DFT-PBEsol run on L21 FeCo2Ga, under 6 GPa pressure finished: density of states within about 0.2 eV of the Fermi level = 0.290 states/eV per atom, mean Fermi velocity = 5.864 10⁵ m/s, spin polarisation near the Fermi level = 49.81 %, largest spin moment on one atom = 2.696 μB
DFT (LDA) run on CO2 [Pbcn] finished: lowest optical phonon at the zone centre (negative if imaginary) = -36.67 cm⁻¹
DFT-r2SCAN run on La3NbO7 [Pnma, no. 62], (100)-plane biaxial strain: -1.2% finished: static dielectric constant = 34
LDA (VWN) run on Co3Ni2 [P4/mmm, no. 123] finished: density of states within about 0.2 eV of the Fermi level = 1.180 states/eV per atom, spin polarisation near the Fermi level = -73.00 %, largest spin moment on one atom = 1.697 μB
DFT-r2SCAN run on CoPd4Ni2Ag [P4mm, no. 99] finished: volume = 14 Å³ per atom
DFT-HSE06 run on Ta4RhSi [I422] finished: volume = 17 Å³ per atom
TASK run on kesterite-type copper zinc silicon sulfide finished: calculated band gap = 2.8 eV; vs observed: Cu2ZnSiS4 (α, orthorhombic): band gap 3.25 eV
DFT-r2SCAN run on MgIn2SiO6 [R-3], on the lattice of MgY2SiO6 finished: calculated band gap = 2.7 eV